Calculated properties

According to optB88-vdW//rev-vdW-DF2, the reaction Ru(tmm)(CO)3* → Ru(CH2C(CH)CH2)(CO)3* + H* on Al-terminated RuAl(100) precovered with 5.0 C2H5 per nm² (1.61 nm² cell, tmm: trimethylenemethane) (remark: the same calculation in rev-vdW-DF2 missed its lab check on clean surfaces' barriers; it binds differently on the clean surface) has a transition-state destabilization relative to the clean surface, both energies referenced to the gas (positive = less stable) of 2.33 eV.
At the optB88-vdW//rev-vdW-DF2 level, the surface step Ir(acac)3* → Ir(acac)2* + acac* on a slab of Ir(111) carrying 3.7 preadsorbed CH3 per nm² (1.61 nm² cell, acac: acetylacetonate) (remark: the same calculation in rev-vdW-DF2 missed its lab check on clean surfaces' barriers; the clean surface was searched harder than the layer; DFT didn't follow the whole path; the clean surface's value is doubtful) shows a transition-state destabilization relative to the clean surface, both energies referenced to the gas (positive = less stable) of 0.87 eV.
According to optB88-vdW//rev-vdW-DF2, the reaction Ru(cymene)(tmm)* → Ru(tmm)* + cymene* on Ru(0001) precovered with 5.0 H per nm² (1.59 nm² cell, cymene: p-cymene, tmm: trimethylenemethane) (remark: the same calculation in rev-vdW-DF2 missed its lab check on clean surfaces' barriers; the search may have missed a lower arrangement of the layer; the saddle is mainly another motion than the bond's breaking; the clean surface's value is doubtful) has a transition-state destabilization relative to the clean surface, both energies referenced to the gas (positive = less stable) of 0.15 eV.
At the RPBE//rev-vdW-DF2 level, the reaction Mo((CH3)3CN)2(N(CH3)2)2* → Mo((CH3)3CN)2(CH3NCH2)(N(CH3)2)* + H* on Mo(321) precovered with 7.8 O per nm² (1.67 nm² cell) (remark: the layer rearranges into a higher form than its reference, and a lower one may exist; the clean surface's value is doubtful) shows a transition-state destabilization relative to the clean surface, both energies referenced to the gas (positive = less stable) of 2.34 eV.
At the optB88-vdW//rev-vdW-DF2 level, the reaction Rh(acac)(cod)* → Rh(cyclo[CH2CH2CHCHCH2CHCHCH])(acac)* + H* on Rh(111) precovered with 4.5 C2H5 per nm² (1.57 nm² cell, acac: acetylacetonate, cod: 1,5-cyclooctadiene) (remark: the same calculation in rev-vdW-DF2 missed its lab check on clean surfaces' barriers; it binds differently on the clean surface) shows a transition-state destabilization relative to the clean surface, both energies referenced to the gas (positive = less stable) of 1.74 eV.
At the r2SCAN+rVV10//rev-vdW-DF2 level, the reaction MoI4* + Si* → MoI3* + SiI* on Si-terminated Mo3Si(110) precovered with 8.9 Si per nm² (slab area 1.35 × 10⁻¹⁴ cm² per cell) (remark: the same calculation in rev-vdW-DF2 missed its lab check on clean surfaces' barriers; the clean surface's value is doubtful) shows a transition-state destabilization relative to the clean surface, both energies referenced to the gas (positive = less stable) of 1.58 eV.